Crystal; Space group; Functional; Remark; Bulk modulus [GPa]
Zn3PdNi2Rh3Al3; No. 44; r2SCAN; doubtful: the cell is unstable against strain in DFT; 187
CdNa2GeSe2S2; No. 5; PBEsol; -; 29